Relaxed structures from a DFT study of randomly placed Si vacancies in Ni3Si (Pm-3m); 5.8 per 100 lattice sites, or 23% of the Si sites, begun with parallel moments

They can include metastable forms, forms that only their symmetry keeps from distorting, and reference structures, such as a clean host or a free molecule. Many lattices were held, and may come from another functional. Learned potentials proposed many of the starting structures, and made any amorphous part.

A periodic cell (156 Ni and 40 Si atoms, net moment 30 μB), relaxed in PBEsol with the lattice free:
196
Lattice="0.0001 -10.3158 -6.8793 -0.0015 -6.8796 10.3224 -13.7512 -0.0008 0.0015" pbc="T T T"
Ni -12.035 -10.319 -5.176
Ni -8.586 -10.309 -5.17
Ni -5.144 -10.3 -5.16
Ni -1.734 -10.311 -5.169
Ni -10.304 -8.598 -5.162
Ni -6.871 -8.566 -5.157
Ni -3.451 -8.569 -5.18
Ni -0.002 -8.6 -5.172
Si -3.497 -6.895 -3.486
Ni -12.033 -12.033 -3.443
Ni -8.586 -12.032 -3.445
Ni -5.153 -12.031 -3.441
Ni -1.735 -12.028 -3.438
Si -10.304 -10.304 -3.432
Si -6.835 -10.28 -3.447
Si -0.049 -10.32 -3.441
Ni -12.034 -8.602 -3.442
Ni -8.572 -8.593 -3.436
Ni -5.157 -8.591 -3.44
Ni -1.742 -8.6 -3.445
Si -10.255 -6.872 -3.415
Si -0.007 -6.878 -3.442
Ni -8.55 -5.167 -3.434
Ni -5.197 -5.176 -3.45
Ni -8.58 -13.757 -1.71
Ni -5.172 -13.751 -1.705
Ni -0.003 -12.054 -1.712
Ni -10.306 -12.038 -1.717
Ni -6.873 -12.027 -1.72
Ni -3.446 -12.043 -1.695
Ni -12.041 -10.316 -1.714
Ni -8.589 -10.315 -1.719
Ni -5.145 -10.319 -1.719
Ni -1.73 -10.319 -1.702
Ni -10.31 -8.586 -1.713
Ni -6.87 -8.603 -1.714
Ni -3.441 -8.597 -1.715
Ni -0.005 -8.59 -1.72
Ni -12.025 -6.87 -1.727
Ni -8.572 -6.882 -1.724
Ni -5.179 -6.887 -1.723
Ni -1.725 -6.874 -1.731
Ni -10.3 -5.158 -1.723
Ni -6.875 -5.171 -1.724
Ni -3.45 -5.176 -1.741
Ni -0.005 -5.142 -1.732
Ni -12.029 -3.436 -1.721
Ni -8.582 -3.437 -1.735
Ni -5.161 -3.442 -1.735
Ni -1.74 -3.441 -1.741
Si -6.882 -3.452 -0.052
Si -13.743 -13.812 0.013
Si -10.271 -13.799 0.01
Ni -1.728 -12.056 0.015
Ni -12.018 -12.049 0.005
Ni -8.584 -12.034 0.01
Ni -5.174 -12.043 0.02
Si -6.866 -10.353 0.02
Si -10.307 -10.28 0.011
Si -3.448 -10.332 0.021
Si -0.007 -10.314 0.009
Ni -12.032 -8.583 0.01
Ni -8.592 -8.599 0.008
Ni -5.163 -8.616 0.011
Ni -1.712 -8.581 0.009
Si -6.905 -6.878 0.007
Si -3.45 -6.888 0.003
Si -13.714 -6.833 -0.004
Ni -12.022 -5.163 0
Ni -8.612 -5.172 -0.004
Ni -5.147 -5.162 -0.006
Ni -1.723 -5.161 -0.003
Si -10.335 -3.464 -0.01
Si -3.41 -3.439 -0.008
Ni -12.04 -1.73 -0.016
Ni -8.594 -1.716 -0.009
Ni -5.158 -1.707 -0.007
Ni -1.717 -1.72 -0.013
Si -3.49 -13.752 0.057
Ni -10.301 -15.488 1.707
Ni -6.875 -15.452 1.715
Ni -3.454 -15.454 1.742
Ni -0.003 -15.491 1.712
Ni -12.021 -13.76 1.734
Ni -8.565 -13.756 1.714
Ni -5.198 -13.753 1.741
Ni -1.729 -13.761 1.738
Ni -6.873 -12.056 1.743
Ni -13.75 -12.045 1.717
Ni -10.304 -12.033 1.734
Ni -12.035 -10.313 1.733
Ni -8.583 -10.32 1.744
Ni -1.738 -10.321 1.725
Ni -10.303 -8.586 1.736
Ni -6.872 -8.617 1.726
Ni -3.446 -8.602 1.729
Ni -0.004 -8.589 1.737
Ni -12.028 -6.878 1.742
Ni -8.579 -6.883 1.723
Ni -5.178 -6.881 1.72
Ni -1.723 -6.875 1.734
Ni -13.749 -5.16 1.73
Ni -10.308 -5.18 1.725
Ni -6.876 -5.153 1.703
Ni -3.446 -5.163 1.727
Ni -12.03 -3.446 1.717
Ni -8.595 -3.441 1.714
Ni -5.158 -3.434 1.705
Ni -1.722 -3.438 1.714
Ni -10.314 -1.72 1.711
Ni -6.871 -1.714 1.713
Ni -3.437 -1.71 1.711
Ni -0.007 -1.721 1.708
Ni -3.452 -12.059 1.766
Ni -5.14 -10.335 1.767
Si -6.862 -17.135 3.439
Ni -12.028 -15.474 3.436
Ni -8.574 -15.455 3.439
Ni -1.725 -15.479 3.439
Ni -5.174 -15.421 3.441
Si -10.25 -13.755 3.439
Si -0.041 -13.747 3.442
Ni -1.735 -12.035 3.447
Ni -5.183 -8.599 3.444
Ni -1.731 -8.602 3.449
Si -3.485 -6.913 3.447
Ni -8.57 -5.177 3.441
Ni -5.17 -5.153 3.438
Ni -1.736 -5.158 3.445
Si -10.293 -3.463 3.442
Si -3.454 -3.398 3.438
Si -0.011 -3.438 3.413
Si -3.448 -17.156 3.461
Ni -8.562 -12.053 3.455
Ni -5.186 -12.11 3.451
Ni -12.033 -12.035 3.454
Si -10.275 -10.303 3.467
Si -6.839 -10.346 3.477
Si -0.049 -10.317 3.454
Ni -12.03 -8.602 3.458
Ni -8.558 -8.589 3.452
Si -13.748 -6.877 3.488
Si -10.273 -6.887 3.454
Ni -12.022 -5.162 3.451
Si -6.866 -3.464 3.469
Ni -3.465 -12.06 5.122
Ni -5.172 -10.34 5.147
Ni -3.461 -8.616 5.146
Ni -12.02 -13.753 5.17
Ni -8.562 -13.756 5.178
Ni -5.205 -13.759 5.159
Ni -1.735 -13.755 5.152
Ni -6.873 -12.081 5.168
Ni -10.294 -12.025 5.172
Ni -0.001 -12.026 5.187
Ni -12.028 -10.306 5.172
Ni -8.547 -10.322 5.186
Ni -1.746 -10.323 5.167
Ni -10.293 -8.582 5.178
Ni -6.867 -8.602 5.168
Ni -0.012 -8.59 5.185
Ni -12.022 -6.883 5.18
Ni -8.574 -6.88 5.17
Ni -5.174 -6.874 5.157
Ni -1.742 -6.879 5.165
Ni -10.297 -5.185 5.171
Ni -6.872 -5.158 5.172
Ni -0.005 -5.17 5.168
Ni -3.453 -5.147 5.16
Ni -12.017 -3.448 5.156
Ni -1.731 -3.441 5.165
Si -3.493 -10.333 6.84
Ni -12.014 -12.025 6.885
Ni -1.75 -12.046 6.871
Si -10.273 -10.289 6.884
Si -0.006 -10.276 6.908
Ni -12.022 -8.582 6.884
Ni -8.579 -8.591 6.883
Ni -5.168 -8.603 6.876
Ni -1.748 -8.595 6.877
Si -6.896 -6.873 6.859
Si -3.438 -6.873 6.867
Ni -12.02 -5.177 6.881
Ni -8.576 -5.16 6.881
Ni -5.171 -5.15 6.887
Ni -1.743 -5.155 6.886
Ni -10.307 -8.595 8.586
Ni -6.871 -8.582 8.595
Ni -3.449 -8.59 8.602
Ni -0.007 -8.587 8.573
Ni -12.035 -6.882 8.578
Ni -8.59 -6.872 8.589
Ni -5.158 -6.866 8.598
Ni -1.733 -6.874 8.593
Si -10.32 -6.877 10.273
Si -0.004 -6.912 10.281

A periodic cell (156 Ni and 40 Si atoms, net moment 30.1 μB), relaxed in PBEsol with the lattice free:
196
Lattice="-10.3038 -6.8443 -3.4471 -6.8711 3.4213 10.3486 -3.4332 10.2666 -6.8984" pbc="T T T"
Ni -12.017 3.424 -8.632
Ni -10.317 5.142 -8.625
Ni -12.024 1.707 -6.904
Si -13.736 3.449 -6.91
Si -10.29 3.433 -6.927
Ni -12.036 5.15 -6.899
Ni -8.591 5.117 -6.909
Si -6.853 6.761 -6.887
Si -10.359 6.852 -6.885
Ni -5.145 8.534 -6.897
Ni -10.295 -1.699 -5.159
Ni -12.044 -0.009 -5.168
Ni -8.573 0.025 -5.171
Ni -13.742 1.713 -5.192
Ni -10.313 1.689 -5.17
Ni -6.872 1.81 -5.17
Ni -15.475 3.41 -5.182
Ni -11.993 3.421 -5.186
Ni -8.632 3.43 -5.172
Ni -6.871 5.033 -5.17
Ni -13.739 5.114 -5.165
Ni -10.315 5.169 -5.181
Ni -8.573 6.819 -5.185
Ni -5.16 6.799 -5.174
Ni -12.073 6.851 -5.188
Ni -6.875 8.533 -5.182
Ni -3.44 8.531 -5.17
Ni -5.144 10.26 -5.178
Ni -12.022 -1.706 -3.452
Ni -8.579 -1.702 -3.453
Si -6.871 0.076 -3.45
Ni -15.458 1.692 -3.454
Ni -12.016 1.7 -3.454
Si -13.728 3.378 -3.462
Ni -12.016 5.145 -3.452
Ni -8.591 5.121 -3.453
Si -6.891 6.768 -3.467
Si -13.711 6.877 -3.471
Ni -8.6 8.525 -3.456
Ni -5.162 8.531 -3.459
Si -6.875 10.257 -3.455
Si -10.327 -0.03 -3.423
Ni -8.597 1.726 -3.45
Ni -5.157 1.781 -3.436
Si -10.29 3.457 -3.445
Ni -15.451 5.125 -3.449
Ni -5.153 5.053 -3.449
Ni -1.727 5.107 -3.442
Si -3.449 6.771 -3.428
Ni -12.025 8.55 -3.441
Ni -10.3 -5.117 -1.731
Ni -11.989 -3.418 -1.738
Ni -8.618 -3.416 -1.721
Ni -5.163 -3.423 -1.725
Ni -13.714 -1.689 -1.726
Ni -10.302 -1.739 -1.749
Ni -6.888 -1.703 -1.709
Ni -15.461 0.001 -1.702
Ni -11.981 -0.001 -1.715
Ni -8.62 0 -1.721
Ni -5.16 0.015 -1.721
Ni -13.735 1.688 -1.722
Ni -10.305 1.715 -1.73
Ni -6.88 1.712 -1.716
Ni -3.432 1.738 -1.72
Ni -15.45 3.413 -1.733
Ni -12.021 3.417 -1.732
Ni -8.585 3.421 -1.723
Ni -5.149 3.417 -1.697
Ni -1.698 3.421 -1.705
Ni -17.171 5.132 -1.717
Ni -13.738 5.136 -1.738
Ni -10.305 5.134 -1.715
Ni -6.869 5.118 -1.736
Ni -3.437 5.098 -1.73
Ni -15.438 6.845 -1.732
Ni -12.026 6.847 -1.713
Ni -8.594 6.834 -1.724
Ni -5.145 6.821 -1.748
Ni -6.873 8.528 -1.74
Ni -13.736 8.569 -1.726
Ni -10.304 8.555 -1.731
Ni -8.589 10.262 -1.737
Ni -12.004 -5.121 -0.005
Si -13.657 -3.391 -0.016
Ni -11.93 -1.698 0.004
Ni -8.675 -1.714 0.004
Ni -5.168 -1.722 0.006
Si -13.674 -0.01 -0.014
Si -6.944 -0.027 0.023
Si -3.432 0 -0.003
Ni -15.457 1.715 0.008
Ni -12.002 1.71 0.005
Ni -8.606 1.694 0.011
Ni -5.159 1.697 0.011
Ni -1.699 1.721 0
Si -17.185 3.448 -0.001
Si -13.739 3.423 -0.003
Si -10.298 3.396 0.004
Si -6.863 3.421 -0.026
Si -3.399 3.449 -0.015
Ni -18.908 5.118 0.006
Ni -15.45 5.139 -0.004
Ni -12.026 5.125 -0.007
Ni -8.579 5.132 -0.002
Ni -5.132 5.152 0.002
Si -6.843 6.838 -0.003
Si -13.754 6.861 0.015
Si -10.305 6.876 -0.009
Ni -15.46 8.559 0
Ni -12.008 8.581 -0.007
Ni -8.592 8.553 -0.009
Si -6.901 10.262 -0.005
Ni -8.584 11.973 0.001
Ni -13.73 -5.12 1.722
Ni -11.984 -3.416 1.734
Ni -13.713 -1.705 1.72
Ni -6.893 -1.742 1.729
Ni -15.448 0.003 1.731
Ni -11.986 0.013 1.728
Ni -5.177 -0.015 1.74
Ni -17.168 1.724 1.737
Ni -13.729 1.717 1.727
Ni -10.31 1.719 1.743
Ni -6.876 1.708 1.738
Ni -3.425 1.711 1.715
Ni -18.914 3.402 1.734
Ni -15.442 3.435 1.735
Ni -12.031 3.441 1.736
Ni -8.584 3.421 1.722
Ni -5.125 3.426 1.71
Ni -17.181 5.126 1.721
Ni -10.302 5.142 1.714
Ni -6.86 5.121 1.726
Ni -13.739 5.174 1.733
Ni -15.481 6.846 1.704
Ni -12.007 6.848 1.692
Ni -8.583 6.841 1.715
Ni -13.745 8.535 1.723
Ni -10.303 8.528 1.732
Ni -6.869 8.563 1.726
Ni -12.02 10.245 1.737
Ni -8.601 10.26 1.722
Ni -10.308 11.969 1.733
Ni -10.306 -1.67 1.755
Ni -8.62 0.002 1.75
Ni -5.145 1.719 3.446
Ni -12.002 5.21 3.448
Ni -12.015 8.465 3.448
Si -10.32 10.196 3.427
Si -13.722 -3.419 3.483
Ni -15.442 -1.713 3.454
Ni -12.005 -1.693 3.459
Si -17.194 0.004 3.479
Si -13.689 0.006 3.459
Si -6.907 -0.031 3.476
Ni -15.443 1.724 3.456
Ni -12.017 1.74 3.459
Ni -8.608 1.716 3.459
Si -17.184 3.42 3.457
Si -6.878 3.422 3.463
Si -13.719 3.51 3.468
Si -10.315 3.455 3.456
Ni -8.603 5.142 3.454
Ni -5.135 5.129 3.451
Ni -15.458 5.164 3.451
Si -6.901 6.835 3.456
Ni -8.594 8.539 3.453
Ni -15.45 -3.427 5.189
Ni -17.164 -1.715 5.175
Ni -13.736 -1.714 5.186
Ni -15.447 0.004 5.169
Ni -12.024 0.018 5.19
Ni -8.6 0.012 5.16
Ni -13.735 1.737 5.179
Ni -10.316 1.741 5.189
Ni -6.871 1.705 5.174
Ni -8.595 3.432 5.189
Ni -5.129 3.418 5.178
Ni -12.032 3.469 5.186
Ni -6.863 5.121 5.187
Ni -10.3 5.183 5.181
Ni -11.994 6.84 5.177
Ni -8.578 6.839 5.185
Ni -10.303 8.494 5.174
Si -17.141 -3.397 6.907
Ni -15.463 -1.697 6.9
Si -13.779 -0.022 6.9
Si -10.286 -0.002 6.878
Ni -12.039 1.732 6.909
Ni -8.594 1.706 6.904
Si -6.862 3.388 6.913
Si -10.319 3.48 6.904
Ni -8.588 5.144 6.913
Ni -10.309 1.701 8.627
Ni -8.588 3.418 8.632

A periodic cell (156 Ni and 40 Si atoms, net moment 4.2 μB), relaxed in PBEsol with the lattice free:
196
Lattice="-3.4087 10.3434 -0.0025 -0.0012 0.0028 -13.778 -13.6418 -3.4501 -0.0005" pbc="T T T"
Ni -11.789 -1.692 -13.772
Ni -8.676 -1.701 -13.775
Ni -15.311 1.703 -13.769
Ni -11.92 1.709 -13.761
Si -10.26 3.436 -13.778
Si -3.444 3.428 -13.776
Ni -15.232 5.164 -13.775
Ni -12.037 5.156 -13.774
Si -6.827 6.872 -13.753
Si -13.555 0.008 -13.743
Ni -13.599 -1.702 -12.084
Ni -6.868 -1.712 -12.103
Ni -8.576 0.018 -12.057
Ni -5.149 -0.003 -12.094
Ni -1.668 0.002 -12.093
Ni -10.225 1.731 -12.055
Ni -6.843 1.739 -12.078
Ni -3.418 1.693 -12.078
Ni -15.318 3.432 -12.059
Ni -11.956 3.435 -12.073
Ni -5.151 3.442 -12.059
Ni -1.716 3.43 -12.063
Ni -8.506 3.459 -12.076
Ni -10.257 5.167 -12.091
Ni -6.824 5.168 -12.055
Ni -3.414 5.17 -12.073
Ni -15.288 6.909 -12.077
Ni -11.982 6.9 -12.068
Ni -8.546 6.904 -12.068
Ni -5.11 6.905 -12.068
Ni -6.821 8.63 -12.087
Ni -3.368 8.629 -12.091
Ni -10.227 -1.66 -11.97
Ni -11.871 0.008 -12.039
Ni -13.631 1.662 -12.024
Ni -13.638 5.154 -12
Si -13.626 -3.398 -10.356
Si -6.862 0.04 -10.358
Si -3.412 -0.03 -10.357
Ni -5.13 1.712 -10.351
Ni -1.706 1.711 -10.352
Si -13.632 3.388 -10.363
Si -10.198 3.417 -10.363
Si -3.439 3.442 -10.36
Ni -8.507 5.158 -10.361
Ni -5.148 5.165 -10.352
Si -10.198 6.894 -10.356
Si -3.45 6.881 -10.351
Ni -8.554 8.645 -10.36
Ni -5.098 8.638 -10.359
Ni -11.942 -1.69 -10.33
Ni -8.505 -1.715 -10.329
Ni -11.909 1.696 -10.337
Ni -8.517 1.744 -10.343
Ni -15.369 5.177 -10.335
Ni -11.905 5.161 -10.338
Ni -1.724 5.158 -10.342
Si -13.647 6.936 -10.35
Ni -13.644 -1.717 -8.621
Ni -10.226 -1.719 -8.622
Ni -6.819 -1.715 -8.608
Ni -11.921 0 -8.629
Ni -8.536 0.009 -8.62
Ni -5.124 0 -8.604
Ni -1.704 0 -8.606
Ni -13.642 1.71 -8.637
Ni -10.223 1.725 -8.628
Ni -6.822 1.729 -8.623
Ni -3.415 1.707 -8.618
Ni -15.35 3.444 -8.626
Ni -11.932 3.444 -8.628
Ni -5.121 3.444 -8.634
Ni -1.721 3.438 -8.63
Ni -8.512 3.454 -8.633
Ni -13.639 5.166 -8.635
Ni -10.214 5.167 -8.622
Ni -6.823 5.175 -8.639
Ni -3.425 5.173 -8.619
Ni -15.341 6.898 -8.62
Ni -11.931 6.892 -8.625
Ni -8.514 6.902 -8.639
Ni -5.132 6.903 -8.63
Ni -6.823 8.631 -8.627
Ni -3.418 8.626 -8.612
Si -13.641 -3.445 -6.871
Ni -11.933 -1.733 -6.899
Ni -8.527 -1.726 -6.893
Si -13.628 0 -6.938
Si -10.235 0.003 -6.902
Si -6.831 0.013 -6.881
Ni -11.935 1.73 -6.907
Ni -8.527 1.738 -6.89
Ni -5.118 1.728 -6.877
Ni -1.709 1.719 -6.884
Si -13.643 3.439 -6.876
Si -10.229 3.442 -6.894
Si -3.417 3.432 -6.888
Si -6.822 3.465 -6.93
Ni -15.344 5.17 -6.897
Ni -11.932 5.17 -6.901
Ni -8.529 5.18 -6.887
Ni -5.116 5.172 -6.888
Ni -1.708 5.165 -6.899
Si -13.638 6.898 -6.864
Si -10.235 6.896 -6.893
Si -6.822 6.902 -6.916
Si -3.407 6.893 -6.891
Ni -8.526 8.618 -6.88
Ni -5.118 8.623 -6.877
Si -3.412 -0.006 -6.831
Ni -13.62 -1.717 -5.175
Ni -10.232 -1.709 -5.173
Ni -6.847 -1.726 -5.16
Ni -11.916 0.006 -5.179
Ni -8.544 0.01 -5.166
Ni -13.632 1.705 -5.176
Ni -10.236 1.734 -5.171
Ni -6.833 1.737 -5.158
Ni -15.323 3.432 -5.156
Ni -11.958 3.443 -5.163
Ni -1.688 3.438 -5.171
Ni -8.533 3.464 -5.153
Ni -5.128 3.452 -5.15
Ni -13.641 5.162 -5.178
Ni -10.259 5.17 -5.155
Ni -3.396 5.156 -5.154
Ni -8.55 6.9 -5.152
Ni -5.097 6.897 -5.159
Ni -3.381 8.616 -5.159
Ni -5.132 -0.002 -5.138
Ni -1.686 -0.001 -5.128
Ni -3.407 1.713 -5.129
Ni -6.826 5.191 -5.146
Ni -15.316 6.896 -5.149
Ni -11.97 6.892 -5.147
Ni -6.822 8.621 -5.128
Ni -11.896 -1.708 -3.453
Ni -8.579 -1.706 -3.448
Si -13.578 0.011 -3.429
Si -6.87 0.006 -3.425
Ni -15.309 1.697 -3.436
Ni -11.933 1.719 -3.448
Ni -8.558 1.731 -3.44
Ni -5.138 1.715 -3.426
Ni -1.646 1.727 -3.425
Si -10.295 3.429 -3.424
Si -3.396 3.4 -3.426
Si -6.835 3.452 -3.392
Ni -15.278 5.169 -3.445
Ni -12.001 5.151 -3.44
Ni -8.571 5.184 -3.429
Ni -5.097 5.182 -3.433
Si -16.977 6.899 -3.417
Si -10.336 6.903 -3.411
Si -6.824 6.94 -3.424
Si -3.329 6.903 -3.423
Ni -8.579 8.619 -3.421
Ni -5.066 8.616 -3.425
Ni -10.232 -1.644 -1.799
Ni -13.643 5.091 -1.756
Ni -13.566 -1.726 -1.681
Ni -6.907 -1.737 -1.683
Ni -11.874 0.013 -1.718
Ni -8.587 0.025 -1.721
Ni -5.163 -0.012 -1.718
Ni -1.655 -0.002 -1.723
Ni -13.612 1.689 -1.703
Ni -10.251 1.745 -1.714
Ni -6.855 1.737 -1.702
Ni -3.406 1.698 -1.733
Ni -15.279 3.416 -1.718
Ni -11.984 3.428 -1.699
Ni -1.673 3.428 -1.7
Ni -8.558 3.473 -1.707
Ni -5.125 3.452 -1.714
Ni -3.382 5.149 -1.715
Ni -10.301 5.183 -1.704
Ni -6.827 5.204 -1.724
Ni -15.188 6.899 -1.725
Ni -12.1 6.894 -1.725
Ni -8.577 6.899 -1.709
Ni -5.065 6.898 -1.708
Ni -6.817 8.61 -1.722
Ni -3.327 8.632 -1.703
Si -3.409 -0.007 -0.056
Si -6.912 0.029 -0.007
Ni -8.567 1.732 -0.003
Ni -5.139 1.726 -0.012
Ni -1.679 1.722 -0.007
Ni -8.546 5.177 -0.004
Ni -5.115 5.17 -0.002
Si -16.927 6.906 -0.026
Si -10.353 6.892 -0.016
Si -3.329 6.893 -0.006
Ni -8.557 8.612 -0.015
Ni -5.079 8.616 -0.016
